First-principles data

| Compound | Space group | System | lab value | Theory | Remark | Work function [eV] |
|---|---|---|---|---|---|---|
| hexagonal Co(11-20) surface | P6/mmm | thickness t = 9.7 Å | Co (P63/mmc): work function 4.97 eV (measured in UHV) | GGA-PBEsol | - | 5.1 |
| tetragonal Rh5ZrSc4(110) surface | P4/mmm | thickness t = 9.1 Å | - | BEEF-vdW | - | 4.1 |
| tetragonal Zn5CuAg4(110) surface | P4/mmm | thickness t = 6.3 Å | - | r2SCAN+SOC | - | 4.5 |
| Mo3Nb2S7Se3 | - | neutral sulfur vacancy defect (Vac_{S}) (site 6 of 7) in a sheet, 30-site supercell | - | MS-PBEl | doubtful | 5.9 |
| tetragonal YC2(001) surface | - | thickness t = 6.1 Å | - | HSE06 | - | 4.1 |
| trigonal MoW2Ta3(11-20) surface | P3m1 | thickness t = 6.8 Å | - | HSE06 | - | 4.9 |
| CaPtAl | Pbcm | (010) surface, 11.3 Å film | - | GGA-PBEsol | - | 3.5 |
| tetragonal GaCu4Y5(110) surface | P4/mmm | thickness t = 9.7 Å | - | r2SCAN+D3(BJ) | - | 3.3 |